Calculated properties

Compound	Space group	Case	Theory	Remark	Result
H-terminated Si(100)-(2×1) (one H per dimer atom)	-	etch step (*Si)2(*SiH)Si(OH) + HF(g) → (*Si)(*SiH)SiF(OH) + *SiH (HF breaking the Si-Si back bond), lateral cell size: 1.18 nm²	HSE06-D3(BJ)//r²SCAN+rVV10 with a ωB97M-V cluster correction	not checked against measurements	pre-reaction adsorption energy (negative = favorable) -0.49 eV; ΔE_rxn from isolated reactants to product -0.82 eV
clean (0001) surface of ruthenium	-	surface Ru atom (bonded to 9 Ru, and to Nb of the adsorbate; 0.1 Å below the adsorbate-free surface's top heavy atom) beside intact adsorbed NbCl5, surface concentration Γ = 0.99 nm⁻²	RPBE ΔSCF on r²SCAN+rVV10 geometries	its lab check passed, but had no case like this	Ru 3d5/2 binding energy (referenced to the Fermi level, calibrated to one measured line) 279.65 eV; EB(Ru 3d5/2) − EB(substrate Ru 3d5/2) -0.35 eV
Al(Me-amd)Cl* → Al(Me-amd)* + Cl* on the Al/Ir-terminated IrAl(110) surface	-	Me-amd: N,N'-dimethylacetamidinate	RPBE//rev-vdW-DF2	-	forward barrier Ea,fwd, referenced to the adsorbed reactant 0.10 eV
unsupported 8-cation-layer (011) slab cleaved from ferroelectric o-HfO₂ (Pca21)	-	c as the polar axis, uptake of 1 HF per surface in a 37 Å² cell	r²SCAN+rVV10	not checked against measurements; it may have no barrier to the lower form; only metastable	average Bader charge on the cations of cation plane 1, counting from the surface with positive polarization charge 2.62 e; average Bader charge on the cations of cation plane 2, counting from the surface with positive polarization charge 2.66 e; average Bader charge on the cations of cation plane 3, counting from the surface with positive polarization charge 2.65 e; average Bader charge on the cations of cation plane 4, counting from the surface with positive polarization charge 2.66 e; average Bader charge on the cations of cation plane 5, counting from the surface with positive polarization charge 2.66 e; average Bader charge on the cations of cation plane 6, counting from the surface with positive polarization charge 2.66 e
surface step TaCl₅* + H* ⟶ TaCl₄* + HCl* on Al₃Ta(110) terminated by Al	-	-	harmonic transition-state theory on RPBE//rev-vdW-DF2	only an estimate, as no saddle converged	common logarithm of the rate constant of the forward reaction in s⁻¹ per site, at 200 °C and unit coverages -0.1; common logarithm of the rate constant of the forward reaction in s⁻¹ per site, at 300 °C and unit coverages 2.0; common logarithm of the rate constant of the forward reaction in s⁻¹ per site, at 400 °C and unit coverages 3.5
hexagonal Si₂V	P6₂22	(202̄1) slab, outer planes as cut: VSi2/VSi2/Si/VSi at depths of 0.0/0.6/1.2/1.3 Å	rev-vdW-DF2	not checked against measurements	surface energy σ 2.56 J m⁻²
alpha-Al₂O₃	R3̄c	H substitutional on O (H_O), charge state -1, off-site H (interstitial–vacancy-like), free-carrier scattering neglected, defect concentration 1×10²⁰ cm⁻³, 300 K, RTA	PBEsol (partly with r²SCAN force constants) + T-matrix and Boltzmann transport	the same calculation in r2SCAN missed its lab check on dopants that give free carriers; the defect's scattering is probably a little low	upper cutoff frequency for 50% of the cumulative phonon thermal conductivity 4.4 THz; phonon mean free path at 50% cumulative thermal conductivity 42 nm
amorphous InGaZnO₄	-	O atom (bonded to 1 Ga and 3 Zn; 2.91 Å from the defect) at interstitial H (charge -1; as a hydroxyl; nearest metals Zn at 2.2 Å, Ga at 2.2 Å, Ga at 2.6 Å, Zn at 2.8 Å and In at 3.1 Å)	r2SCAN meta-GGA	not checked against measurements; a learned potential made the glass; metals trap two of the electrons, and in HSE06 such forms are almost never as stable as charge +1; includes a lasting rearrangement of the glass; without the cell's charged background, about 0.2 eV higher per unit of positive charge; with the core hole its sign may differ	initial-state contribution to the O 1s binding energy shift from the average over O atoms in the defect-free film 0.32 eV; defect-induced initial-state shift in the O 1s binding energy of the same atom 0.06 eV
reaction Ir(EtCp)(CO)2* + O* → Ir(CO)2* + cyclo[C(CH2CH3)(O)CHCHCHCH]* on Ir(111)	-	-	harmonic transition-state theory on rev-vdW-DF2	this method missed its lab check on barriers; the saddle is only one stage's, and another may be higher; a lower path, on which other bonds change too, may exist; a much lower path may exist; DFT didn't follow the whole path	common logarithm of the rate constant of the forward reaction in s⁻¹ per site, at 200 °C and unit coverages -2.6; common logarithm of the rate constant of the forward reaction in s⁻¹ per site, at 300 °C and unit coverages 0.2; common logarithm of the rate constant of the forward reaction in s⁻¹ per site, at 400 °C and unit coverages 2.1; log10 of the reverse reaction rate per site in s⁻¹ at unit coverages and 300 °C 1.9
amorphous indium gallium zinc oxide with an atomic ratio of In:Ga:Zn = 1:3:2	-	In atom (with a share of the trapped electrons; neighbours O at 2.07, 2.20, 2.28 and 2.44 Å; nearest metal Ga at 2.57 Å; 2.84 Å from the defect) at interstitial H (charge -1; as a hydroxyl; nearest metals Ga at 2.4 Å, Ga at 2.5 Å, Zn at 2.6 Å, Zn at 2.7 Å and In at 2.8 Å)	r²SCAN ΔSCF	not checked against measurements; a learned potential made the glass; metals trap two of the electrons, and in HSE06 such forms are almost never as stable as charge +1; without the cell's charged background, about 0.2 eV higher per unit of positive charge	In 3d XPS binding energy shift vs. the mean over In atoms in the defect-free film -0.22 eV
SiCl2 adsorbed on α-cristobalite SiO2(101) with 2.4 OSiMe3 and 2.4 OH per nm²	-	coverage 0.61 per nm², reacted: SiCH3Cl2 (with CH3 from the surface, on Si)	ωB97M-V//r²SCAN+rVV10	not checked against measurements; one of several forms of this termination; other products may be lower	energy of reactive adsorption from the gas phase, negative for exothermic adsorption -1.81 eV
hydroxylated monoclinic ZrO₂ (1̄11) surface with a bridging OH density of 4.5 nm⁻²	-	bis(2,4-dimethylpentadienyl)ruthenium adsorbed, 1.33 nm² periodic slab model	optB88-vdW//r²SCAN+rVV10	not checked against measurements	adsorption energy for molecular (undissociated) adsorption, negative if favourable -1.16 eV